* zircon-type HfSiO4, copper substituting for hafnium (Cu_Hf), q = -2, S = 1/2, approximately C_2v symmetry: r2SCAN on HSE06 geometries net spin on all the Cu atoms 0.78 electrons, net spin on all the Hf atoms 0.00 electrons, net spin on all the O atoms 0.21 electrons, net spin on all the Si atoms 0.01 electrons